First-principles data

1. IrOs3Ta2Zn2 (P-4m2): r2SCAN meta-GGA density 17.60 g/cm³, energy above competing phases 22 meV/atom, cohesive energy 6.58 eV/atom, states at Fermi level 0.48 per eV per atom
2. Fe8NiPd3 (P4/mmm), start: PBEsol: G₀W₀@PBEsol lifetime of electrons at 2 eV by G0W0 from PBEsol 2.1 fs, inelastic mean free path of electrons at 2 eV by G0W0 from PBEsol 0.8 nm, lifetime of holes at 2 eV by G0W0 from PBEsol 2.4 fs, inelastic mean free path of holes at 2 eV by G0W0 from PBEsol 0.5 nm, inelastic mean free path of electrons at 5 eV by G0W0 from PBEsol 1.1 nm, ratio of majority to minority electrons' paths at 2 eV by G0W0 from PBEsol 30.8
3. Te3Y2 (Cmcm): optB86b-vdW formation energy -1.42 eV/atom
4. Sc2NiIn (Fm-3m): DFT (PBEsol) bulk modulus 95 GPa